DFT results

| compound | space group | system | method | result |
|---|---|---|---|---|
| MgAg3Zn3 | - | (0001) film, about 9 Å thick (on the ordered crystal's own axes), with Au for the outermost Ag | DFT (PBEsol) | nearest-neighbor distance averaged over all atoms 2.678 Å; thickness d from the bottommost to the topmost atom 7.149 Å; dNN between a substituted site and the rest of the film 2.644 Å |
| NbSeSI2 | P-1 | sheet, 2 layers | optB88-vdW | CBM effective mass 0.97 mₑ |
| CoNiSi | Pnma | (110) slab, t_film = 8.8 Å | DFT (PBEsol) | density of states within about 0.2 eV of the Fermi energy 0.907 states/eV per atom; near-EF spin polarization -12.73 %; largest on-site spin moment 1.190 μ_B |
| Ni3AuC | Pm-3m | B substituting for C, 1 in 7 | r²SCAN+rVV10 | density of states within about 0.4 eV of the Fermi energy 0.801 states/eV per atom; near-EF spin polarization -10.95 %; total magnetic moment per cell 5.034 μ_B; largest on-site spin moment 0.234 μ_B |